| crystal | case | theory | remark | +1/0 trap level above the valence band edge of 4H-SiC [eV] | 0/-1 trap level above the valence band edge of 4H-SiC [eV] | -1/-2 trap level above the valence band edge of 4H-SiC [eV] |
|---|---|---|---|---|---|---|
| an O vacancy near the interface of SiO2 on the polar faces of 4H-SiC | 2.5 Å into the amorphous SiO2 from interface 2, the C face, (000-1), of 4H-SiC against SiO2, at a site bonded to 2 Si | TASK | one site in one model; one charge is only metastable; the same calculation in HSE06 missed its lab check | -0.46 | 3.64 | 3.87 |